Computed values

I loss from MoOI* to give MoO* and I* on the Si-terminated (10-11) facet of hexagonal-phase MoSi2 | optB88-vdW//rev-vdW-DF2 (remark: this method puts whole depositions too far uphill; the surface itself rearranges) | reaction energy relative to isolated adsorbed species, without coadsorbate interactions 0.31 eV
the reaction AlH(CH3)* → AlH* + CH3* on Al/Rh-terminated RhAl(110) | r2SCAN+rVV10//rev-vdW-DF2 (remark: this method puts whole depositions too far uphill; a bond is so stretched that an adsorbate may be little more than its pieces) | reaction energy relative to isolated adsorbed species, without coadsorbate interactions 0.88 eV
bare (0001) face of ruthenium, reaction RuCp2 → C10H9Ru* + H* (by C-H scission; RuCp2 = bis(cyclopentadienyl)ruthenium), surface cell area 1.01 nm² | RPBE//r2SCAN+rVV10 (remark: not checked against measurements) | ΔE_rxn (separated reactants → adsorbed products) 0.22 eV
reaction MoO2(CH3)F* + H* → MoO2F* + CH4* on the Mo(110) surface | rev-vdW-DF2 (remark: this method puts whole depositions too far uphill) | reaction energy relative to isolated adsorbed species, without coadsorbate interactions 0.24 eV
surface reaction CH3NHC_ads → CH3NC_ads + H_ads on CoAl(110), Al/Co termination | rev-vdW-DF2 (remark: not checked against measurements) | reaction energy relative to isolated adsorbed species, without coadsorbate interactions -0.10 eV
reaction Al(dmap)(CH3)* → Al(dmap)* + CH3* on Ni(111), dmap: 1-dimethylamino-2-propoxide | rev-vdW-DF2 (remark: this method puts whole depositions too far uphill) | reaction energy relative to isolated adsorbed species, without coadsorbate interactions -0.26 eV
*Al(C2H5)2 + *TaBr5 → *Al(C2H5)2Br + *TaBr4 on Al-terminated Al3Ta(110) | RPBE//rev-vdW-DF2 (remark: this method puts whole depositions too far uphill) | reaction energy relative to isolated adsorbed species, without coadsorbate interactions -1.35 eV
a-SiO2 slab with 4.1 surface OH per nm², reaction O-H* + MoOCl4 → O-MoOCl3* + HCl at a full inhibitor layer of acetic acid (bound by AcOH + OH* → C2H3O2* + H2O; 3.4 per nm²), surface cell area 1.45 nm² | rev-vdW-DF2//r2SCAN+rVV10 (remark: not checked against measurements; one patch of a glass that a learned potential made; the separated products may be too high; the slab has a lower form) | energy of the separated products relative to the separated reactants 0.68 eV